First-principles data

| compound | system | method | remark | result |
|---|---|---|---|---|
| a-InGaZnO$_{4}$ at a low density of 5.53 g/cm³ | O atom (bonded to 1 In and 2 Ga; 3.75 Å from the defect) at interstitial H (charge -1; as H on metal; nearest metals In at 1.9 Å, In at 2.0 Å, In at 3.6 Å, In at 3.7 Å and In at 3.7 Å) | LAK on r²SCAN geometries | such values missed their lab check; a learned potential made the glass; usually not the lowest form at this charge | nuclear quadrupole coupling constant C_Q of ¹⁷O 4.96 MHz |
| adsorbed H$_{2}$ on Rh(111) with preadsorbed O at 7.9 atoms/nm² | 1.01 nm² cell | optB88-vdW//rev-vdW-DF2 | the same calculation in rev-vdW-DF2 missed its lab check on clean surfaces; it may split as it lands; it binds differently on the clean surface | change in adsorbate binding energy from the clean surface (positive = weakened, negative = strengthened) 0.29 eV |
| wurtzite AlN with 16.7% Mg and 8.33% V on the cation sublattice | stress-free, one quasi-random Al36Mg8V4N48 cell | r2SCAN | the same calculation in r2SCAN+rVV10 missed its lab check | electromechanical coupling coefficient k_t² 7.7 % |
| surface reaction SiH$_{2}$Cl$_{2}$(ads) → SiHCl$_{2}$(ads) + H(ads) on CoSi(100) (Co/Si termination, Co precoverage 20.5 nm⁻²) | 1.17 nm² cell | harmonic transition-state theory on RPBE//rev-vdW-DF2 | an adsorbed state may be short-lived; the saddle is mainly another motion than the bond's breaking; further bonds break past the saddle | common logarithm of the rate constant of the back reaction in s⁻¹ per site, at 300 °C and unit coverages -4.3 |